We ran r2SCAN + spin-orbit coupling on holes in rock-salt AgBr (Fm-3m) (remark: The undoped crystal's own electrons and holes change the coefficient by 10 μV/K or more up to 10¹⁸ per cm³ at 900 K, and the second set's often at heavier doping and lower temperature too. Those values hang on the gap, and on giving electrons and holes the same relaxation time. r2SCAN usually makes a gap too narrow. HSE06 gives these bands a gap of 1.92 eV) and found that its maximum power factor per unit relaxation time (PF/τ) at room temperature is 66 ×10¹⁰ W/(m K² s), its maximum power factor per unit relaxation time (PF/τ) at 600 K is 150 ×10¹⁰ W/(m K² s) and its maximum power factor per unit relaxation time (PF/τ) at 900 K is 200 ×10¹⁰ W/(m K² s).
When CaGeSeO₆ (P312, no. 149) is calculated with r2SCAN, the high-frequency edge of the phonon DOS is 769 cm-1, the highest Γ-point LO phonon wavenumber is 769 cm-1, the average phonon wavenumber is 427 cm-1, the Debye temperature ΘD based on the mean phonon frequency ⟨ω⟩ is 819 K, the largest phonon band gap is 36 cm-1 and the zero-point energy correction is 79.4 meV/atom.
We ran r2SCAN and HSE06 on LaScIrO6 (P-31c) and found that its frequency of the highest polar LO mode is 722 cm-1.
When zirconium selenide (ZrSe₂) (P2₁/m, no. 11) (at 600 K) is calculated with r2SCAN, the phonon frequency below which 50% of the heat is carried is 54 cm-1 and the phonon frequency below which 90% of the heat is carried is 139 cm-1.
When n-type conduction in barium magnesium titanium oxide (BaMg₂Ti₂O₇) (Imm2, no. 44) is calculated with HSE06 + spin-orbit coupling, the maximum power factor per unit relaxation time (PF/τ) at room temperature is 12 ×10¹⁰ W/(m K² s), the maximum power factor per unit relaxation time (PF/τ) at 600 K is 26 ×10¹⁰ W/(m K² s) and the maximum power factor per unit relaxation time (PF/τ) at 900 K is 38 ×10¹⁰ W/(m K² s).
We ran HSE06 + spin-orbit coupling on ordered Sr₀.₅Ca₀.₅P (P6̄2m, no. 189) and found that its S_undoped(600 K) with DOS scattering is -130 μV K⁻¹ and its S_undoped(900 K) with DOS scattering is 46 μV K⁻¹.
We ran r2SCAN on aragonite-type LaBO₃ (at 600 K) and found that its phonon frequency below which 50% of the heat is carried for a grain size of 100 nm is 77 cm-1 and its phonon frequency below which 90% of the heat is carried for a grain size of 100 nm is 262 cm-1.
We ran r2SCAN+U on olivine MgNiSiO₄ and found that its average vibrational frequency of the magnesium atoms is 338 cm-1, its average vibrational frequency of the nickel atoms is 213 cm-1, its average vibrational frequency of the silicon atoms is 587 cm-1 and its average vibrational frequency of the oxygen atoms is 508 cm-1.
When SmAgPb (P63mc) is calculated with r2SCAN + spin-orbit coupling (remark: The undoped crystal's own electrons and holes change the coefficient by 10 μV/K or more up to 10²⁰ per cm³ at 300 K, up to 10²⁰ at 600 K and up to 10²¹ at 900 K, and the second set's often at heavier doping and lower temperature too. Those values, of which some even have their sign reversed, hang on the overlap, and on giving electrons and holes the same relaxation time. r2SCAN can close a real gap. In the DFT code and without spin-orbit coupling, HSE06 gives these bands no gap), the thermoelectric power of the undoped crystal parallel to the a axis at room temperature is -15 μV K⁻¹, the thermoelectric power of the undoped crystal parallel to the a axis at 600 K is -23 μV K⁻¹, the thermoelectric power of the undoped crystal parallel to the a axis at 900 K is -25 μV K⁻¹, the Seebeck tensor component Scc at room temperature without doping is -37 μV K⁻¹, the Seebeck tensor component Scc at 600 K without doping is -61 μV K⁻¹ and the Seebeck tensor component Scc at 900 K without doping is -65 μV K⁻¹.
When LaTiSbO₆ (P312, no. 149) is calculated with r2SCAN, the enthalpy of formation is -2.8 eV atom⁻¹.
When Na₃Eu(CO₃)₃ (Ama2, no. 40) is calculated with r2SCAN and HSE06, the highest longitudinal piezoelectric constant e is 0.25 C/m², the maximum d33 over all directions is 3.3 pC/N, the highest shear-mode piezoelectric charge coefficient is 6.2 pC/N, the magnitude of the hydrostatic piezoelectric strain constant is 1.3 pC/N, the piezoelectric voltage constant g33 maximized over crystal orientation is 53.9 mV m/N and the maximum thickness-mode electromechanical coupling coefficient k_t² is 1.0 %.
When B2 MgAg (Pm3̄m, no. 221) is calculated with r2SCAN, the energy below which phonons contribute half of the electrical resistivity at 77 K is 8.8 meV.
When holes in Sr3Al3TaSi2O14 (P321) is calculated with r2SCAN + spin-orbit coupling, the Seebeck coefficient at room temperature and a carrier concentration of 1e+18 cm⁻³ is 746 μV K⁻¹, the Seebeck coefficient at room temperature and a carrier concentration of 1e+19 cm⁻³ is 548 μV K⁻¹, the Seebeck coefficient at room temperature and a carrier concentration of 1e+20 cm⁻³ is 349 μV K⁻¹ and the Seebeck coefficient at room temperature and a carrier concentration of 1e+21 cm⁻³ is 147 μV K⁻¹.
When holes in monoclinic RbH₂PO₄ (P2₁/m, no. 11) is calculated with HSE06 + spin-orbit coupling (remark: The holes are so heavy that they may hop rather than move in bands, which the calculation assumes), the Seebeck coefficient at 600 K and a carrier concentration of 1e+18 cm⁻³ is 774 μV K⁻¹, the Seebeck coefficient at 600 K and a carrier concentration of 1e+19 cm⁻³ is 576 μV K⁻¹, the Seebeck coefficient at 600 K and a carrier concentration of 1e+20 cm⁻³ is 378 μV K⁻¹ and the Seebeck coefficient at 600 K and a carrier concentration of 1e+21 cm⁻³ is 182 μV K⁻¹.
We ran r2SCAN on antipolar orthorhombic ZrO₂ (at 600 K) and found that its phonon frequency below which 50% of the heat is carried is 89 cm-1 and its phonon frequency below which 90% of the heat is carried is 275 cm-1.
When cesium plutonium chloride (Cs₂PuCl₆) (P3̄m1, no. 164) is calculated with r2SCAN+rVV10 and HSE06, the static dielectric constant κ is 6.
We ran r2SCAN on AgTaTeO₆ (P3̄1c, no. 163) (at 300 K) and found that its median group velocity vg of the heat carriers in the most thermally resistive direction is 1.1 km s⁻¹ and its median relaxation time of heat-carrying phonons along the lowest-κ direction is 6.0 ps.
When magnesium tantalum vanadium oxide (Mg₂Ta₂VO₈) (C2/c, no. 15) (at 600 K) is calculated with r2SCAN+U, the phonon frequency below which 50% of the heat is carried for a grain size of 100 nm is 67 cm-1 and the phonon frequency below which 90% of the heat is carried for a grain size of 100 nm is 361 cm-1.
We ran r2SCAN on MgZrIrAl intermetallic (F4̄3m, no. 216) and found that its electronic dielectric constant is 17.5, its ionic contribution to the dielectric constant is 18.1, its index of refraction is 4.18, its linear birefringence is 0.000, its below-bandgap Fresnel reflectance is 0.377 and its electronic polarizability αe is 13.4 Å³ per formula unit.
We ran HSE06 + spin-orbit coupling on holes in double perovskite La₂MgTiO₆ and found that its Seebeck coefficient at 600 K and a carrier concentration of 1e+18 cm⁻³ is 771 μV K⁻¹, its Seebeck coefficient at 600 K and a carrier concentration of 1e+19 cm⁻³ is 573 μV K⁻¹, its Seebeck coefficient at 600 K and a carrier concentration of 1e+20 cm⁻³ is 378 μV K⁻¹ and its Seebeck coefficient at 600 K and a carrier concentration of 1e+21 cm⁻³ is 199 μV K⁻¹.
We ran r2SCAN+U and HSE06 on Ba2FeN2 (C2/m) and found that its strongest IR peak position is 502 cm-1, its band strength A of the most intense IR absorption is 1045 km/mol, its combined IR intensity of all vibrational modes is 4483 km/mol and its frequency of the highest polar LO mode is 627 cm-1.
When LiCdBO3 (P-6) is calculated with r2SCAN (remark: signs depend on the cell's orientation), the electronic contribution to the Pockels coefficient r11 is -1.11 pm/V and the electronic contribution to the Pockels coefficient r22 is 0.58 pm/V.
We ran r2SCAN on Al₂CTe (I4̄2d, no. 122) and found that its elastic tensor component C11 is 160 GPa, its elastic tensor component C12 is 54.4 GPa, its elastic tensor component C13 is 75.8 GPa, its elastic tensor component C33 is 135 GPa, its elastic tensor component C44 is 86.8 GPa and its elastic tensor component C66 is 64.0 GPa.
When 4H-Ge (P63/mmc) is calculated with r2SCAN, the specific heat capacity at room temperature is 0.319 J/(g K).